Computed values

When Se incorporated on the P sublattice in GaAlPSb in R3m (1 in 7) is calculated with DFT-PBEsol (remark: doubtful), the density of states N(E) averaged over approximately EF ± 0.4 eV is 0.124 states/eV per atom.

We ran PBE+D3(BJ) on TaNbW2S8 in P1 and found that its density of states N(E) averaged over approximately EF ± 0.4 eV is 0.414 states/eV per atom.

We ran DFT-r2SCAN on a neutral O vacancy in a sheet of VOCl (24-atom cell) and found that its density of states N(E) averaged over approximately EF ± 0.4 eV is 0.454 states/eV per atom, its spin polarization near the Fermi level is 99.73 %, its total spin moment per cell is 16 μB and its maximum local spin moment is 1.583 μB.

When tungsten digermanide in I4/mmm is calculated with optB86b-vdW, the density of states N(E) averaged over approximately EF ± 0.4 eV is 0.265 states/eV per atom.

We ran WC on In incorporated on the Cd sublattice in rock salt cadmium(II) oxide (25% In) and found that its density of states N(E) averaged over approximately EF ± 0.4 eV is 0.124 states/eV per atom.

We ran DFT-r2SCAN on Mg substituting for In in CaIn2Si2 in P4mm (8.33% Mg) (remark: doubtful) and found that its density of states N(E) averaged over approximately EF ± 0.4 eV is 0.196 states/eV per atom.

When BaCdO2 in P4/mmm is calculated with DFT-PBEsol (remark: doubtful), the density of states N(E) averaged over approximately EF ± 0.4 eV is 0.127 states/eV per atom.

We ran SCAN on a neutral interstitial N atom in Pd6GeSi2 in P3 (27-atom cell) and found that its density of states N(E) averaged over approximately EF ± 0.4 eV is 0.256 states/eV per atom.

When Th4AsP3 in Im-3m is calculated with DFT-r2SCAN, the density of states N(E) averaged over approximately EF ± 0.4 eV is 0.670 states/eV per atom, the G_Hill is 38.73 GPa, the polycrystalline Young's modulus (Hill) is 103.7 GPa, the ΔE_mix vs. Pm-3m ThP and Pm-3m ThAs is 8.579 meV per atom, the ν_VRH is 0.339 and the longitudinal wave velocity of the polycrystalline aggregate is 4.010 km/s.

We ran r2SCAN+rVV10 on α-Fe2O3 in R-3c and found that its density of states N(E) averaged over approximately EF ± 0.4 eV is 0.198 states/eV per atom, its spin polarization near the Fermi level is -21.25 % and its maximum local spin moment is 4.185 μB. Measurements on Fe2O3 (R-3c) find an ordered moment of 4.9 μB (hematite, for Fe, bulk).

We ran DFT-PBEsol on Si incorporated on the Al sublattice in C11b Cr2Al (1 in 9) and found that its density of states N(E) averaged over approximately EF ± 0.4 eV is 0.796 states/eV per atom.

When In incorporated on the Al sublattice in gamma-titanium aluminide in P4/mmm (1 in 16) is calculated with DFT-PBEsol, the density of states N(E) averaged over approximately EF ± 0.4 eV is 0.861 states/eV per atom.

When Zn2Al5 in C2/m is calculated with DFT (LDA), the density of states N(E) averaged over approximately EF ± 0.4 eV is 0.383 states/eV per atom.

When Si incorporated on the Sb sublattice in Ag3Sb in Pmmn (under +1% of biaxial strain in the (010) plane, 25% Si) is calculated with DFT-PBEsol, the density of states N(E) averaged over approximately EF ± 0.4 eV is 0.280 states/eV per atom.

We ran AM05 on a neutral Ni vacancy (site 1 of 3) in CoNi3Si4 in Pm (32-atom cell) and found that its density of states N(E) averaged over approximately EF ± 0.4 eV is 0.288 states/eV per atom.

When the neutral Zr vacancy in C15 ZrW2 (24-atom cell) is calculated with DFT-PBE, the density of states N(E) averaged over approximately EF ± 0.4 eV is 0.771 states/eV per atom.